Calculated properties

PBEsol+SOC run on TaNbMo2P4 (P3m1), Cl substituting for P (site 3 of 8), 12.5% Cl finished: DOS near EF (about ±0.4 eV) = 0.479 states/eV per atom
HSEsol run on Cu₃Ti₂Si (P6₃/mmc) finished: computed Eg = 0.00 eV
DFT-PBEsol run on (101̄0) GaCuU surface (P6₃/mmc), 4.0 Å thick finished: surface energy γ = 1.67 J/m2
r2SCAN+SOC run on Ga₄Ca (I4/mmm) finished: DOS near EF (about ±0.4 eV) = 0.221 states/eV per atom
HISS run on (100) NiRuMo₂ surface (I4/mmm), 7.6 Å thick finished: DOS near EF (about ±0.2 eV) = 0.583 states/eV per atom
vdW-DF3-opt2 run on Mg3Y3CuZnAl (P-6), La substituting for Y, 1 in 9 (remark: doubtful: it includes the strain energy of another functional's geometry) finished: substitution energy = 0.29 eV
DFT-r2SCAN run on RhBaO₆I (P312) (remark: doubtful) finished: conduction-band effective mass = 1.25 m0
DFT-PBEsol run on CrAu8Ag2 (P-1) (remark: not the ground state) finished: V/N = 16.7 Å^3/atom